Task: estimate the SevenNet-l3i5 (machine-learned potential) result for a 2D sheet of gold(I) bromide (AuBr) (in-plane εxx = εyy = +2%) (remark: doubtful: it relaxed to a cell whose proportions differ from the given one's by over 8%).
Answer: E_strained − E_unstrained 1.807 meV atom⁻¹ and mean in-plane 2D stress (positive = tensile) 0.272 N/m

Task: estimate the PET-OMat-S (machine-learned potential) result for C5 Ta4 V1 (space group R-3m) (biaxially strained by +2% in the (0001) plane).
Answer: E_strained − E_unstrained 14.10 meV atom⁻¹ and mean in-plane stress σ∥ (positive = tensile) 10.28 GPa

Task: estimate the PET-OMat-S (machine-learned potential) result for Ca3 Cl2 Cu2 O4 (space group I4/mmm) (uniaxial strain ∥ [001]: -1.2%).
Answer: E_strained − E_unstrained 0.223 meV atom⁻¹ and uniaxial stress (tension positive) -0.442 GPa

Task: estimate the PBE+D3 result for Ag1 Cl2 Li1 (space group R-3m) (uniaxial strain ∥ [0001]: -0.5%).
Answer: E_strained − E_unstrained 0.054 meV atom⁻¹ and uniaxial stress (tension positive) -0.185 GPa

Q: What does revPBE+D3 give for strontium stannate (SrSnO3) (space group Imma) (biaxially strained by -4.5% in the (001) plane)?
A: The E_strained − E_unstrained is 45.98 meV atom⁻¹ and the mean in-plane stress σ∥ (positive = tensile) is -12.71 GPa.

Task: estimate the SevenNet-0+D3(BJ) (machine-learned potential) result for sodium lanthanum titanate (NaLaTi2O6) (space group Amm2) (biaxially strained by +2.4% in the (010) plane).
Answer: E_strained − E_unstrained 12.04 meV atom⁻¹ and mean in-plane stress σ∥ (positive = tensile) 6.451 GPa

Task: estimate the PET-OMat-S (machine-learned potential) result for Ge3Si3N8 (space group P-6) (+3% uniaxial strain along [0001]).
Answer: E_strained − E_unstrained 12.73 meV atom⁻¹ and uniaxial stress (tension positive) 11.50 GPa

Q: What does PET-OMAD-S (machine-learned potential) give for niobium phosphide (NbP) (space group I41md) (under uniaxial strain of +1.6% in the [110] direction, other dimensions fixed)?
A: The E_strained − E_unstrained is 4.590 meV atom⁻¹ and the uniaxial stress (tension positive) is 5.826 GPa.